Calculated properties

Ru(0001) (clean surface), tricarbonyl(trimethylenemethane)ruthenium adsorbed on a full inhibitor layer of ethanethiol (bound by EtSH → C2H5S* + ½ H2; 6.3 per nm²), 1.57 nm² surface unit cell by r²SCAN+rVV10 (remark: not checked against measurements) → E_ads of the molecule (negative = bound) -0.43 eV
clean AlN(10-10), etch step *AlCl + HCl(g) → *AlCl-Cl + H (on 1 N) (HCl splitting its H-Cl bond; once the site has reacted with 1 HCl), 0.93 nm² supercell by r²SCAN+rVV10 (remark: the saddle covers only a later part of the step; so low a frequency is only rough) → TS imaginary frequency (lower bound) 47 1/cm
the gas-phase dissociative ionization e⁻ + NbF2Cl2 → NbFCl2 + F⁺ + 2 e⁻ by CCSD(T)//ωB97X-D3(BJ) (remark: not checked against measurements) → 0 K thermochemical threshold energy 22.88 eV
the reaction TiBr2* → TiBr* + Br* on Si-terminated C54-TiSi2(111) by optB88-vdW//rev-vdW-DF2 (remark: the same calculation in rev-vdW-DF2 missed its lab check) → transition-state energy relative to the adsorbed reactant 0.33 eV
Si-N cleavage reaction in silicon nitride wet etching by aqueous OH⁻ (model cluster Si(NH2)3-N(SiH3)2), plus 3 explicit H2O, etchant conc. 1 M, proceeding associatively by ωB97M-V/SMD//B3LYP-D4 (remark: this method missed its lab check; ωB97M-V's Si-N barriers are far below those from measured etch rates) → ΔG‡ at 25 °C (maximum rise in G from the reactants or any prior minimum) 60.8 kJ/mol, common logarithm of the transition-state theory (TST) rate per bond per second in 1 molar etchant at 25 °C 2.1, log10 of the bimolecular Eyring rate constant per bond (L mol⁻¹ s⁻¹, 25 °C, dilute limit) 2.1
amorphous mixed oxide of indium, gallium and zinc in the atomic proportions 3:1:1, In atom (bonded to 6 O; to 5 O without the defect; 3.35 Å from the defect) at an O vacancy holding one H (charge +1; as H on metal; the missing O was bonded to 2 In and 1 Zn; nearest metals In at 1.8 Å, Zn at 1.9 Å, In at 2.1 Å, In at 3.3 Å and Zn at 3.4 Å) by HSE06 on r²SCAN geometries (remark: such values missed their lab check, which had only other elements; a learned potential made the glass; includes a lasting rearrangement of the glass; the sign means little, as η is near 1) → C_Q(¹¹⁵In) 193 MHz
inward diffusion of F at the Mo(110) surface, 1.8 F atoms/nm², from its most stable site on the surface to that 2.15 to 4.3 Å deep by rev-vdW-DF2 + harmonic transition-state theory (remark: not checked against measurements) → rate constant at 200 °C expressed as log₁₀(k/s⁻¹) -53.1, rate constant at 300 °C expressed as log₁₀(k/s⁻¹) -41.7, rate constant at 400 °C expressed as log₁₀(k/s⁻¹) -33.7
N_Si + H near the Al2O3/Si(001) interface, top interface Al2O3/Si(001), no. 1, 3.5 Å on the Si side by hybrid DFT (HSE06) (remark: one site in one model) → M_tot (spin) for charge state -1 1 μB, largest atomic Hirshfeld spin population, on Si, charge state -1 0.50 μB
single H2O inserted into amorphous In-Ga-Zn oxide (4:2:3 cation ratio) as an intact molecule or an OH pair, at a site beside a void where it rests at charge 0 as two hydroxyls, with O bonded to Zn at 2.12 Å, In at 2.18 Å, In at 2.21 Å, and O bonded to In at 2.19 Å, In at 2.25 Å, In at 2.43 Å, Fermi level at the conduction band minimum, against water vapour by hybrid DFT (HSE06) (remark: a learned potential made the glass; not checked against measurements, and a related check on crystals missed; without dispersion; one site in one model) → formation energy in charge state 0 -0.91 eV
the aqueous oxidation of the Ge-Ge bond of GeH(GeH3)F-GeH3 (a cluster model of germanium) by H2O2, 3 further explicit waters, etchant at 1 mol/L, multistep oxidation by r²SCAN-D4/SMD//B3LYP-D4 (remark: this method missed its lab check; the change with temperature is unreliable; ωB97M-V's barriers for Ge and SiGe are far above those from measured etch rates) → common logarithm of the transition-state theory (TST) rate per bond per second in 1 molar etchant at 80 °C -1.4
bare amorphous InGaZnO4, F atom (bonded to Xe, and to Ga of the surface) of intact adsorbed XeF2, coverage 0.86 per nm² by PBEsol ΔSCF on r²SCAN+rVV10 geometries (remark: not checked against measurements; one small patch, and a learned potential made the glass; at best metastable, as a reacted form is lower; less sure, as electrons probably drifted into a level that the hole pulls down) → F 1s core-level shift (CLS) from the line of F bound to Xe in gas-phase XeF2 -0.41 eV
capacitor at V = 0 (film: wurtzite AlN (0001), both electrodes: TaC (111) with Ta termination), tFE = 8 cation layers, B1-TaC strained to the FE lattice, abrupt monodomain model, layer 1 at the interface P points away from by r²SCAN+rVV10 (remark: not checked against measurements) → average cation Bader charge in cation layer 1 2.40 e, average cation Bader charge in cation layer 2 2.40 e, average cation Bader charge in cation layer 3 2.40 e, average cation Bader charge in cation layer 4 2.40 e, average cation Bader charge in cation layer 5 2.40 e, average cation Bader charge in cation layer 6 2.40 e
substitutional defect Fe_Mo in an unsupported 2H-MoTe2 sheet one monolayer thick by rev-vdW-DF2 (remark: its spin or shape changed in this method; such values missed their lab check) → E(2+/1+) - E_VBM -0.48 eV, E_CBM - E(2+/1+) 1.59 eV, defect level ε(+2/+1) with respect to the vacuum level -5.56 eV, E(1+/0) - E_VBM 0.24 eV, E_CBM - E(1+/0) 0.87 eV, defect level ε(+1/0) with respect to the vacuum level -4.84 eV
the gas-phase dissociation SiClBr → SiBr + Cl by CCSD(T)//ωB97X-D3(BJ) (remark: not checked against measurements) → bond cleavage energy at 0 K 4.34 eV
F-covered α-cristobalite SiO2(101), 4.9 F per nm², reaction Si* + F* + H2(g) → SiH* + HF(g) at a top Si atom (originally bonded to 3 O and 1 F), surface unit cell of 1.63 nm² by RPBE//r²SCAN+rVV10 (remark: not checked against measurements) → reaction energy of the ligand's uptake 1.16 eV
3C-SiC (F-43m), Pb on C's site by r²SCAN with HSE06 band edges (remark: spin-orbit coupling matters here, and is left out; an unsure finite-size correction) → E(3+/2+) - E_VBM 0.48 eV, E_CBM - E(3+/2+) 1.75 eV